Computed values

According to r2SCAN+rVV10, Sn₃Mg₂Se₅S₃ [No. 198] has a total magnetic moment per atom of 0.0 μ_B/atom.
According to r2SCAN+rVV10, PtTa₂Se₆ [No. 9] has a formation enthalpy of -0.8 eV/atom.